DFT results

With HSE06 + spin-orbit coupling, we obtain for an Al0.1875Ga0.8125As0.375Sb0.625/In0.625Al0.375As0.875Sb0.125 heterostructure, (110) orientation, at the in-plane lattice constant of InP an electron barrier from Al0.1875Ga0.8125As0.375Sb0.625 into In0.625Al0.375As0.875Sb0.125 of -0.392 eV and a calculated energy gap of Al0.1875Ga0.8125As0.375Sb0.625 of 0.955 eV. With r²SCAN + spin-orbit coupling, we obtain for rubidium iron molybdate in P-3, #147 an orbital magnetic moment of iron with spins along [−0.09 −0.11 1] of 0.011 μB and an orbital magnetic moment of iron with spins along [1 −0.07 0.01] of 0.011 μB. Calculations on ZrFeAs in I4/mmm, #139 with r²SCAN + spin-orbit coupling yield a zirconium orbital moment m_orb for S ∥ a of -0.013 μB and an iron orbital moment m_orb for S ∥ a of 0.066 μB. With r2SCAN meta-GGA, we obtain for CaIrGa5 in P4/mmm an Ir quadrupolar coupling constant CQ (absolute value) of 57.2 MHz and a max. NQR freq. (Ir) of 28.6 MHz. Calculations on an oxygen vacancy (V_{O}) in tricadmium silicate in P4/nmm, #129 (2c site (0.25, 0.25, 0.89), most favorable growth conditions for this defect) with r²SCAN with HSE06 band edges (remark: further charges may be stable) yield a formation energy ΔEf with the Fermi level at the center of the bandgap of -1.20 eV. With r²SCAN + spin-orbit coupling, we obtain for hole carriers in WMoSe3S in P-6m2, #187 (remark: The undoped crystal's own electrons and holes change the coefficient by 10 μV/K or more up to 10¹⁸ per cm³ at 600 K and up to 10¹⁹ at 900 K, and the second set's often at heavier doping and lower temperature too. Those values, of which some even have their sign reversed, hang on the gap, and on giving electrons and holes the same relaxation time. r2SCAN usually makes a gap too narrow. HSE06 gives these bands a gap of 0.79 eV) a maximum S²σ/τ at 600 K for abs(S) ≥ 100 μV/K of 11 ×10¹⁰ W/(m K² s). With HSE06 hybrid DFT, we obtain for Ba2YbTaO6 in R-3, #148 a calculated energy gap of 4.9 eV. Calculations on conduction-band electrons in WNiP2 in P63/mmc, #194 with r²SCAN + spin-orbit coupling (remark: The undoped crystal's own electrons and holes change the coefficient by 10 μV/K or more up to 10²¹ per cm³ at 300 K, up to 10²¹ at 600 K and up to 10²¹ at 900 K, and the second set's often at heavier doping and lower temperature too. Those values hang on the overlap, and on giving electrons and holes the same relaxation time. r2SCAN can close a real gap. HSE06 gives these bands no gap) yield a thermopower S with 1e+21 carriers/cm³ at 600 K of -6 uV/K. Calculations on YMn2Ga4 in I4/mmm, #139 with r²SCAN + spin-orbit coupling yield a MAE density of 0.17 MJ/m³ and a magnetic anisotropy ΔE of 0.063 meV per magnetic atom. With r²SCAN with HSE06 band edges, we obtain for Mg on Sc's site in Ba3Sc(CO3)F7 in Cmcm (in the growth that favours it most) a formation energy ΔEf with the Fermi level at the center of the bandgap of -0.52 eV. With HSE06 + spin-orbit coupling, we obtain for BiTeSe3 in P21/m, #11 an undoped Seebeck coefficient at 300 K in the density-of-states scattering model of 14 uV/K, an undoped Seebeck coefficient at 600 K in the density-of-states scattering model of 16 uV/K and an undoped Seebeck coefficient at 900 K in the density-of-states scattering model of 14 uV/K. Calculations on SrFe2Al9 in P6/mmm, #191 with r2SCAN meta-GGA yield a Néel temperature TN of 428 K, a TMF of 492 K, a θCW of 33 K, a maximum magnon velocity of 140 km s⁻¹ and a smallest spin wave velocity of 97 km s⁻¹. Calculations on TiPdPtZn in I-4m2, #119 with r2SCAN meta-GGA yield an electric field gradient Vzz at Pd of -1.40 ×10²¹ V/m². Calculations on RhPt3 in Pm-3m, #221 with r2SCAN meta-GGA yield an electric field gradient Vzz at Pt of 0.07 ×10²¹ V/m² and a Pt-site field-gradient asymmetry parameter of 0.00. With r²SCAN + spin-orbit coupling, we obtain for hole carriers in Zn3In2S6 in P3m1, #156 (remark: The undoped crystal's own electrons and holes change the coefficient by 10 μV/K or more up to 10¹⁹ per cm³ at 600 K and up to 10¹⁹ at 900 K, and the second set's often at heavier doping and lower temperature too. Those values, of which some even have their sign reversed, hang on the gap, and on giving electrons and holes the same relaxation time. r2SCAN usually makes a gap too narrow. HSE06 gives these bands a gap of 0.74 eV) a maximum power factor per unit relaxation time (PF/τ) at 300 K of 6.1 ×10¹⁰ W/(m K² s), a maximum power factor per unit relaxation time (PF/τ) at 600 K of 12 ×10¹⁰ W/(m K² s) and a maximum power factor per unit relaxation time (PF/τ) at 900 K of 16 ×10¹⁰ W/(m K² s). With r2SCAN meta-GGA, we obtain for TiIrSn in F-43m a Curie transition temperature of 305 K, a TMF of 414 K and a θCW of 414 K.